First-principles data

formula  space group  case  theory  remark  result
PbBi2O6  P-31m  -  WC  -  modulus of rigidity (Hill average) 33.72 GPa; polycrystalline Young's modulus (Hill) 88.44 GPa; second-order elastic constant C11 170.3 GPa; second-order elastic constant C12 94.03 GPa; second-order elastic constant C13 51.74 GPa
CCrMo  P3m1  -  PET-OMat-S (machine-learned potential)  -  modulus of rigidity (Hill average) 114.5 GPa; polycrystalline Young's modulus (Hill) 295.8 GPa; second-order elastic constant C11 429.3 GPa; second-order elastic constant C12 119.6 GPa; second-order elastic constant C13 158.6 GPa; second-order elastic constant C33 402.8 GPa
K2CrSe2  Ibam  -  PET-OMat-S (machine-learned potential)  not the ground state  modulus of rigidity (Hill average) 6.74 GPa; polycrystalline Young's modulus (Hill) 18.35 GPa; Poisson's ratio (Hill) 0.361; speed of sound (longitudinal, polycrystalline) 3.171 km s⁻¹; polycrystalline shear wave velocity 1.479 km s⁻¹; θD from the mean sound velocity 157.7 K
Ta3CP  Cmcm  -  SevenNet-l3i5 (machine-learned potential)  -  modulus of rigidity (Hill average) 78.32 GPa; polycrystalline Young's modulus (Hill) 209.6 GPa; Poisson's ratio (Hill) 0.338; speed of sound (longitudinal, polycrystalline) 4.840 km s⁻¹; polycrystalline shear wave velocity 2.395 km s⁻¹; θD from the mean sound velocity 330.2 K
Mg5FeNi2O8  P4/mmm  -  MACE-MPA-0 (machine-learned potential)  not the ground state  modulus of rigidity (Hill average) 83.86 GPa; polycrystalline Young's modulus (Hill) 208.8 GPa; second-order elastic constant C11 224.9 GPa; second-order elastic constant C12 97.94 GPa; second-order elastic constant C13 90.75 GPa; second-order elastic constant C33 219.4 GPa
BaCa2Ga4  Immm  -  SevenNet-0 (machine-learned potential)  -  modulus of rigidity (Hill average) 12.81 GPa; polycrystalline Young's modulus (Hill) 34.00 GPa; Poisson's ratio (Hill) 0.327; speed of sound (longitudinal, polycrystalline) 3.441 km s⁻¹; polycrystalline shear wave velocity 1.746 km s⁻¹; θD from the mean sound velocity 191.8 K
Cr2NiAu  P4/mmm  -  PET-OMat-S (machine-learned potential)  -  modulus of rigidity (Hill average) 100.5 GPa; polycrystalline Young's modulus (Hill) 260.2 GPa; maximum phonon frequency at Γ (simulation cell) 292.2 cm^-1; Poisson's ratio (Hill) 0.294; speed of sound (longitudinal, polycrystalline) 5.439 km s⁻¹; polycrystalline shear wave velocity 2.937 km s⁻¹
RbPtO6I  P312  on the lattice of KPtO6I  DFT-r2SCAN  -  modulus of rigidity (Hill average) 32.84 GPa; polycrystalline Young's modulus (Hill) 86.78 GPa; second-order elastic constant C11 190.4 GPa; second-order elastic constant C12 107.6 GPa; second-order elastic constant C13 43.83 GPa
Hf8Ru3Pt  P4/mmm  -  PET-OMat-S (machine-learned potential)  -  modulus of rigidity (Hill average) 63.62 GPa; polycrystalline Young's modulus (Hill) 167.4 GPa; second-order elastic constant C11 274.3 GPa; second-order elastic constant C12 91.44 GPa; second-order elastic constant C13 108.3 GPa; second-order elastic constant C33 204.0 GPa
GaAl4BAs6  P3m1  -  PET-MAD-S 1.6 (machine-learned potential)  -  modulus of rigidity (Hill average) 44.06 GPa; polycrystalline Young's modulus (Hill) 110.1 GPa; second-order elastic constant C11 134.3 GPa; second-order elastic constant C12 42.74 GPa; second-order elastic constant C13 36.46 GPa; second-order elastic constant C33 161.1 GPa
CaPbTe2  P4/mmm  -  SG4  -  modulus of rigidity (Hill average) 23.93 GPa; polycrystalline Young's modulus (Hill) 60.68 GPa; second-order elastic constant C11 75.96 GPa; second-order elastic constant C12 45.08 GPa; second-order elastic constant C13 9.19 GPa
CoFe2Zn  P4mm  -  MACE-MPA-0 (machine-learned potential)  -  modulus of rigidity (Hill average) 67.62 GPa; polycrystalline Young's modulus (Hill) 177.3 GPa; second-order elastic constant C11 202.6 GPa; second-order elastic constant C12 142.6 GPa; second-order elastic constant C13 132.8 GPa; second-order elastic constant C33 188.2 GPa
Zr6In2N  P4/mmm  -  PET-OMat-S (machine-learned potential)  -  modulus of rigidity (Hill average) 44.84 GPa; polycrystalline Young's modulus (Hill) 118.8 GPa; second-order elastic constant C11 169.5 GPa; second-order elastic constant C12 90.40 GPa; second-order elastic constant C13 90.62 GPa; second-order elastic constant C33 140.9 GPa
LuAsO3  R3m  -  MACE-MPA-0 (machine-learned potential)  -  modulus of rigidity (Hill average) 28.78 GPa; polycrystalline Young's modulus (Hill) 76.96 GPa; Poisson's ratio (Hill) 0.337; speed of sound (longitudinal, polycrystalline) 4.431 km s⁻¹; polycrystalline shear wave velocity 2.198 km s⁻¹; θD from the mean sound velocity 287.9 K
Ga4AlAs5  I-4  -  MACE-MPA-0 (machine-learned potential)  -  modulus of rigidity (Hill average) 33.78 GPa; polycrystalline Young's modulus (Hill) 87.01 GPa; Poisson's ratio (Hill) 0.288; theoretical Vickers hardness (Hv, empirical model) 5.100 GPa; speed of sound (longitudinal, polycrystalline) 4.866 km s⁻¹; polycrystalline shear wave velocity 2.655 km s⁻¹
Co2Pd3  C2/m  -  MACE-MPA-0 (machine-learned potential)  -  modulus of rigidity (Hill average) 64.81 GPa; polycrystalline Young's modulus (Hill) 173.0 GPa; Poisson's ratio (Hill) 0.335; speed of sound (longitudinal, polycrystalline) 4.993 km s⁻¹; polycrystalline shear wave velocity 2.489 km s⁻¹; θD from the mean sound velocity 346.0 K